Computed values

When the gas-phase reaction Co(CO)4 → Co(CO)3 + CO is calculated with ωB97M(2)//PBE0-D3(BJ) (remark: this method missed its lab check; far from the other functionals), the enthalpy of bond dissociation at 298 K is 194.0 kJ/mol.
We ran CCSD(T)//PBE0-D3(BJ) on the gas-phase reaction WCl2(OH)4 → WCl(OH)4 + Cl and found that its enthalpy of bond dissociation at 298 K is 254.1 kJ/mol.
We ran ωB97M(2)//PBE0-D3(BJ) on the gas-phase reaction TiH2 → TiH + H (remark: not checked against measurements) and found that its enthalpy of bond dissociation at 298 K is 264.9 kJ/mol.
We ran ωB97M(2)//PBE0-D3(BJ) on the gas-phase reaction Ti(NMe2)3(NC4H8) → Ti(NMe2)3 + NC4H8 (NC4H8: pyrrolidino) (remark: not checked against measurements) and found that its enthalpy of bond dissociation at 298 K is 339.0 kJ/mol.
We ran PBE0-D3(BJ) on the gas-phase reaction Co(MeCp)(C4H6) → Co(MeCp) + butadiene (C4H6: butadiene) (remark: not checked against measurements) and found that its enthalpy of bond dissociation at 298 K is 240.5 kJ/mol and its ΔS_rxn at 298 K and 1 bar is 211 J/(mol K).
We ran r2SCAN-D4//PBE0-D3(BJ) on the gas-phase reaction Ru(allyl)2(CO)2 → Ru(allyl)(CO)2 + allyl (remark: not checked against measurements) and found that its enthalpy of bond dissociation at 298 K is 221.9 kJ/mol.
We ran ωB97M-V//PBE0-D3(BJ) on the gas-phase reaction SiF3(SH) → SiF3 + SH (remark: not checked against measurements) and found that its enthalpy of bond dissociation at 298 K is 411.1 kJ/mol, its free energy change ΔG for the reaction at 298 K, 1 bar is 367 kJ/mol, its free energy change ΔG for the reaction at 500 K, 1 bar is 337 kJ/mol and its free energy change ΔG for the reaction at 700 K, 1 bar is 308 kJ/mol.
When the gas-phase reaction TaCl4(acac) → TaCl3(acac) + Cl (acac: acetylacetonato) is calculated with PBE0-D3(BJ), the enthalpy of bond dissociation at 298 K is 355.1 kJ/mol and the ΔS_rxn at 298 K and 1 bar is 139 J/(mol K).
We ran PBE0-D3(BJ) on the gas-phase reaction MoO2Br2 → MoOBr2 + O (remark: not checked against measurements) and found that its enthalpy of bond dissociation at 298 K is 568.6 kJ/mol and its ΔS_rxn at 298 K and 1 bar is 159 J/(mol K).
When the gas-phase reaction Ru(CO)5 → Ru(CO)4 + CO is calculated with ωB97M-V//PBE0-D3(BJ) (remark: this method missed its lab check), the enthalpy of bond dissociation at 298 K is 127.0 kJ/mol, the free energy change ΔG for the reaction at 298 K, 1 bar is 78 kJ/mol, the free energy change ΔG for the reaction at 500 K, 1 bar is 44 kJ/mol and the free energy change ΔG for the reaction at 700 K, 1 bar is 11 kJ/mol.
We ran ωB97M-V//PBE0-D3(BJ) on the gas-phase reaction Mo(CO)6 → Mo(CO)5 + CO (remark: this method missed its lab check) and found that its enthalpy of bond dissociation at 298 K is 154.9 kJ/mol, its free energy change ΔG for the reaction at 298 K, 1 bar is 105 kJ/mol, its free energy change ΔG for the reaction at 500 K, 1 bar is 70 kJ/mol and its free energy change ΔG for the reaction at 700 K, 1 bar is 35 kJ/mol.
We ran ωB97M(2)//PBE0-D3(BJ) on the gas-phase reaction NbCl4(NHtBu) → NbCl4 + NHtBu (remark: not checked against measurements) and found that its enthalpy of bond dissociation at 298 K is 269.5 kJ/mol.
We ran ωB97M-V//PBE0-D3(BJ) on the gas-phase reaction Hf(NEt2)(OMe)3 → Hf(NEt2)(OMe)2 + OMe (remark: not checked against measurements) and found that its enthalpy of bond dissociation at 298 K is 485.2 kJ/mol, its free energy change ΔG for the reaction at 298 K, 1 bar is 435 kJ/mol, its free energy change ΔG for the reaction at 500 K, 1 bar is 398 kJ/mol and its free energy change ΔG for the reaction at 700 K, 1 bar is 360 kJ/mol.
When the gas-phase reaction ZrCpCl3 → ZrCpCl2 + Cl is calculated with r2SCAN-D4//PBE0-D3(BJ) (remark: not checked against measurements), the enthalpy of bond dissociation at 298 K is 462.3 kJ/mol.
When the gas-phase reaction Ru(acac)2(cod) → Ru(acac)2 + cod (acac: acetylacetonato, cod: 1,5-cyclooctadiene) is calculated with PBE0-D3(BJ) (remark: not checked against measurements), the enthalpy of bond dissociation at 298 K is 213.2 kJ/mol and the ΔS_rxn at 298 K and 1 bar is 235 J/(mol K).
We ran r2SCAN-D4//PBE0-D3(BJ) on the gas-phase reaction ZnH(OH) → ZnH + OH (remark: not checked against measurements) and found that its enthalpy of bond dissociation at 298 K is 417.8 kJ/mol.